Simulation summary

| compound | system | functional | remark | free-surface segregation energy, ΔE_seg^FS, relative to substitutional solute in bulk Rh, for the lowest-energy site on either fracture surface (negative = segregation favored) [eV] |
|---|---|---|---|---|
| Co-doped Σ9 (221)[1-10] symmetric tilt grain boundary of fcc Rh | A = 0.87 nm² per solute | r2SCAN | not checked against measurements; the host has moments that may be an artifact | -0.30 |